Cobalt incorporated on the zirconium sublattice (CoZr) in monoclinic ZrO2 was studied in DD-RSH-CAM (remark: this charge state isn't settled), where its distance from the Co atom to its nearest neighbour, O (charge +3) equals 1.77 Å and its displacement of the Co atom from the lattice site (charge +3) equals 0.64 Å.
An O atom (bonded to 4 In; 2.97 Å from the defect) at interstitial H (charge +1; as a hydroxyl; nearest metals Ga at 2.2 Å, In at 2.6 Å, In at 2.6 Å, In at 2.7 Å and In at 2.7 Å) in a-InGaO (In:Ga = 3:1) was studied in r²SCAN (remark: such values missed their lab check; a learned potential made the glass), where its quadrupole coupling C_Q of ¹⁷O equals 2.16 MHz and its field-gradient asymmetry η equals 0.64.
The reaction H* + H* → H2(g) (recombinative desorption) at two bonded surface atoms (Ga-H and Bi-H) on otherwise unpassivated GaAs(110) surface (1.35 nm² cell) was studied in RPBE//r²SCAN+rVV10 (remark: not checked against measurements), where its reaction energy (to the separated products) equals -0.80 eV, its reaction energy (to the adsorbed products, before desorption) equals -0.71 eV and its desorption energy of the gaseous product equals -0.09 eV.
Within HISS, the •Ga≡N3 defect near the interface of SiO2 on polar-face Al0.25Ga0.75N (0.6 Å into the Al0.25Ga0.75N from interface 1, the metal face, (0001), of Al0.25Ga0.75N against SiO2, total charge 0, reaction: among the atoms of Ga-H + HF, a step that breaks Ga-H and O-H and forms Al-F, Ga-O, Ga-O and H-H) (remark: one path at one site in one model; a more direct path may be much lower; may include a change elsewhere in the stack; more than one step, with one saddle converged; not checked against measurements) is found to have a forward barrier of 0.96 eV and a reverse barrier of 0.20 eV.
Interstitial H (charge -1; 4.7 Å into the amorphous Al2O3 from the interface; nearest its centre are H at 0.0 Å, Al at 1.8 Å and Al at 1.8 Å) in a stack of amorphous Al2O3 capped with amorphous HfO2 was studied in PBEsol on HSE06 geometries (remark: atoms' shifts narrowly missed their lab check; one small model of the interface), where its initial-state Al 2p binding-energy shift caused by the defect (one atom 1.8 Å from the defect's centre, the lower in value of 2 sorts there) equals -0.65 eV, its initial-state Al 2p binding-energy shift caused by the defect (one atom 1.8 Å from the defect's centre, the higher in value of 2 sorts there) equals -0.18 eV, its initial-state O 1s binding-energy shift caused by the defect (one atom 2.4 Å from the defect's centre, the 4th highest in value of 4 sorts there) equals -0.59 eV, its initial-state O 1s binding-energy shift caused by the defect (one atom 2.4 Å from the defect's centre, the 3rd highest in value of 4 sorts there) equals -0.47 eV, its initial-state O 1s binding-energy shift caused by the defect (one atom 2.4 Å from the defect's centre, the 2nd highest in value of 4 sorts there) equals -0.33 eV and its initial-state O 1s binding-energy shift caused by the defect (one atom 2.4 Å from the defect's centre, the highest in value of 4 sorts there) equals 0.13 eV.
A calcium–niobium defect pair (CaHf–NbHf) in m-HfO2 (charge 0, spin 1/2, about C1 symmetry, nucleus: O with 2 Hf at 2.09 to 2.21 Å and 1 Ca at 2.27 Å, with the most spin) was studied in DD-PBE0 on HSE06 geometries (remark: this charge is never the stable one), where its isotropic ¹⁷O hyperfine coupling a equals -40.6 MHz, its axial ¹⁷O hyperfine coupling b (A∥ = a + 2b) equals -122 MHz, its quadrupole coupling eQVzz/h of ¹⁷O equals -14.8 MHz and its net spin on the atom (in its Voronoi cell) equals 0.827 electrons.
A magnesium–sulfur defect pair (MgC–SC) in diamond (C) (charge -1, spin 1/2, about Cs symmetry, nucleus: C with 4 C at 1.53 to 1.55 Å, 2.52 Å from the atom with the most spin, mean of 2 alike) was studied in HSE (remark: this charge is never the stable one; probably depends on the cell's size), where its isotropic ¹³C hyperfine coupling a equals 25.3 MHz, its axial ¹³C hyperfine coupling b (A∥ = a + 2b) equals 0.58 MHz, its net spin on the atom (in its Voronoi cell) equals 0.019 electrons, its net s spin on the atom (in its PAW sphere) equals 0.003 electrons and its net p spin on the atom (in its PAW sphere) equals 0.002 electrons.
Within one-shot HSE06 on r²SCAN+rVV10 orbitals and geometries, an unsupported ultrathin film of rutile-phase TiO2 (P42/mnm) consisting of 10 cation planes parallel to (001) (2×2 cell, with 4 × (O replaced by 2 F) on each face per 84 Å² cell) (remark: not checked against measurements; one-shot gaps come out too wide in this compound; the k-mesh can miss a band edge) is found to have an electron affinity (from the bulk band edge, mean of both faces) of 5.50 eV.
SrTiO3 in the cubic Pm-3m structure with 6.25% of the Ti atoms replaced by W (1.0×10²¹ cm⁻³) (periodic array of neutral dopants, at the undoped r2SCAN lattice, no spin-orbit coupling) was studied in TASK on r²SCAN geometries (remark: not checked against measurements), where its Fermi level above the conduction band edge (undoped host with as many electrons in rigid bands) equals 0.203 eV and its density of states at the Fermi level (undoped host with as many electrons in rigid bands) equals 1.7e+22 per eV per cm³.
Zn on Ge's site in rutile GeO2 (P42/mnm) (charge -1, spin 1/2, about D2h symmetry, nucleus: Ge with 6 O at 1.87 to 1.92 Å, 3.42 Å from the atom with the most spin, mean of 4 alike) was studied in HSE, where its quadrupole coupling eQVzz/h of ⁷³Ge equals 13.5 MHz, its field-gradient asymmetry η equals 0.02, its net spin on the atom (in its Voronoi cell) equals -0.001 electrons, its net s spin on the atom (in its PAW sphere) equals -0.001 electrons, its net p spin on the atom (in its PAW sphere) equals -0.001 electrons and its net d spin on the atom (in its PAW sphere) equals 0.001 electrons.
Within r²SCAN, an In atom (bonded to 5 O; 3.08 Å from the defect) at an O vacancy holding one H (charge -1; as H on metal; the missing O was bonded to 1 In and 2 Ga; nearest metals Ga at 1.7 Å, Ga at 2.1 Å, Ga at 2.5 Å, In at 3.2 Å and In at 3.4 Å) in amorphous multicomponent oxide with In, Ga and Zn cations in a mole ratio of 1:2:1 (remark: such values missed their lab check, which had only other elements; a learned potential made the glass; metals trap two of the electrons, and in HSE06 such forms are almost never as stable as charge +1; includes a lasting rearrangement of the glass) is found to have a quadrupole coupling C_Q of ¹¹⁵In of -285 MHz and a field-gradient asymmetry η of 0.50.
An O atom (bonded to 2 Ga and 2 Zn; to 2 Ga and 1 Zn without the defect; 3.39 Å from the defect) at an O vacancy holding one H (charge -1; as H on metal; the missing O was bonded to 2 Ga and 2 Zn; nearest metals Zn at 1.3 Å, Ga at 1.9 Å, Ga at 2.4 Å, Zn at 2.5 Å and Zn at 2.9 Å) in amorphous multicomponent oxide with In, Ga and Zn cations in a mole ratio of 1:1:4 was studied in LAK on r²SCAN geometries (remark: such values missed their lab check; a learned potential made the glass; metals trap two of the electrons, and in HSE06 such forms are almost never as stable as charge +1; the sign means little, as η is near 1), where its quadrupole coupling C_Q of ¹⁷O equals 3.36 MHz.
N migration toward the Ni/Si-terminated (010) face of NiSi from just beneath it (axes b < a < c, the most weakly bound atom of an adsorbed layer of 10.4 N atoms/nm² (6 per cell), with the others left on the surface, from its most stable site up to 2.15 Å deep to that on the surface) was studied in RPBE + harmonic transition-state theory on rescaled rev-vdW-DF2 geometries and vibrations (remark: not checked against measurements; a host atom moved far off its site; metastable, as a structure with a displaced host atom lies lower; a lower route may have been missed; a lower minimum on the inner side makes the barrier from there higher; the saddle leads to a state with a displaced host atom), where its log10 of the rate constant in s⁻¹ (200 °C) equals 6.9, its log10 of the rate constant in s⁻¹ (300 °C) equals 7.9 and its log10 of the rate constant in s⁻¹ (400 °C) equals 8.7.
N2H4* decomposition to 2 NH2* on the (321) surface of molybdenum already carrying 2.4 cyclopentadienyl (Cp) groups per square nanometer (1.67 nm² cell) was studied in harmonic transition-state theory on optB88-vdW//rev-vdW-DF2 (remark: the same calculation in rev-vdW-DF2 missed its lab check on clean surfaces' barriers; the layer rearranges into a lower form than its reference; the layer has a lower arrangement that the search missed), where its log10 of the backward rate constant in s⁻¹ (300 °C, per site at unit coverages) equals -18.1.
Within HSE06-D3(BJ)//r²SCAN+rVV10 with a ωB97M-V cluster correction, the etch step (*Si)SiCl3 → *SiCl + SiCl2(g) (SiCl2 leaving; once the site has reacted with 2 Cl2) on Si0.5Ge0.5(100)-(2×1), with one Cl on each dimer atom (at the Si that starts bonded to Cl at 2.05, Cl at 2.05, Cl at 2.06 and Si at 2.46 Å, whose 2.06 Å bond breaks, whose 2.46 Å bond breaks, 1.22 nm² cell) (remark: r2SCAN+rVV10 missed its lab check on barriers; includes the strain of a crowded layer; one random arrangement of the alloy) is found to have an activation barrier of 0.77 eV and an overall barrier (largest rise from any state to a later one, desorption included) of 0.90 eV.
Within HSE06 on r²SCAN geometries, a Zn atom (neighbours O at 1.90 and 1.92 Å; H at 1.75 Å; nearest metal Zn at 2.69 Å; 1.54 Å from the defect) at an O vacancy holding one H (charge 0; as H on metal; the missing O was bonded to 1 Ga and 3 Zn; nearest metals Zn at 1.5 Å, Zn at 1.9 Å, Zn at 2.3 Å, Ga at 2.5 Å and In at 3.6 Å) in amorphous multicomponent oxide with In, Ga and Zn cations in a mole ratio of 1:3:6 (remark: a learned potential made the glass; it may ionize in a larger cell; this form is never the stable one in HSE06) is found to have a net s spin on the atom (in its PAW sphere) of 0.059 electrons, a net p spin on the atom (in its PAW sphere) of 0.062 electrons and a net d spin on the atom (in its PAW sphere) of 0.009 electrons.
Within PBE0-D3(BJ)//ωB97X-D3(BJ), an intermediate of the gas-phase ligand exchange AlH(C2H5)2 + AlH3 → AlH2(C2H5) + AlH2(C2H5) (singlet, with both the old and the new bonds) (remark: not checked against measurements) is found to have an enthalpy at 298 K relative to the separated reactants of -130.1 kJ/mol.
Ir on Zn's site in wurtzite ZnO (P63mc) (charge +1, spin 1, about Cs symmetry, nucleus: O with 4 Zn at 1.95 to 1.97 Å, 4.97 Å from the atom with the most spin, mean of 2 alike) was studied in r²SCAN on HSE06 geometries, where its quadrupole coupling eQVzz/h of ¹⁷O equals -0.45 MHz and its net spin on the atom (in its Voronoi cell) equals 0.007 electrons.
Within r²SCAN molecular dynamics, the recoil ejection of HCl from the surface of rearranged form of amorphous SiO2 with free OH, then modified (added HCl: 2.8 per nm²) (kick along the outward normal to the group HCl as a whole, which has no covalent bonds to the surface and whose Cl lies 1.35 Å below the highest atom, 1.45 nm² cell at 0 K, one trajectory after a recoil of 0.7143 eV) (remark: a learned potential made the glass) is found to have a force pulling the HCl back (at 230.8 fs) of 0.11 eV/Å, a force pulling the HCl back (at 278.8 fs) of 0.10 eV/Å and a force pulling the HCl back (at 334.3 fs) of 0.07 eV/Å.
Within harmonic transition-state theory on RPBE//rev-vdW-DF2, the reaction Ir(EtCp)(chd)* → Ir(cyclo[CH2CHCHCHCHCH])(EtCp)* + H* on Ir(211) precovered with 7.7 O per nm² (1.82 nm² cell, chd: 1,3-cyclohexadiene) (remark: a lower path may have been missed; may be too fast, as any rise to the separated fragments isn't counted) is found to have a log10 of the reaction probability per collision from the gas (300 °C, if the layer doesn't block it) of -29.0.
Within CCSD(T)//ωB97X-D3(BJ), the gas-phase dissociative electron attachment e⁻ + Ga(SiMe3)Cl2 → GaCl2⁻ + SiMe3 (remark: not checked against measurements) is found to have a thermochemical threshold energy at 0 K of 0.10 eV.
Within ωB97M-V//ωB97X-D3(BJ), the pre-reaction complex of the gas-phase abstraction Sb(N(CH3)2)3 + H → Sb(CH3NCH2)(N(CH3)2)2 + H2 (doublet) (remark: not checked against measurements) is found to have an enthalpy at 298 K relative to the separated reactants of -36.9 kJ/mol.
Within RPBE, hexagonal HfOsGe (P-62m, #189) (remark: the lattice has imaginary phonons at 295 K in one or more functionals) is found to have a lattice constant a of 6.7621 Å and a lattice constant c of 3.8359 Å.
A C atom (in C4F3; bonded to C and F, and to O of the surface; C-C 1.34 Å, C-F 1.36 Å, C-surface O 1.26 Å) of reacted hexafluorobutadiene (split into 3 × F (on La) and C4F3 (on La and O)) on pristine hexagonal La2O3(0001) (coverage 0.83 per nm²) was studied in r²SCAN+rVV10 (remark: other products may be lower), where its height above the adsorbate-free surface's top heavy atom equals 2.1 Å.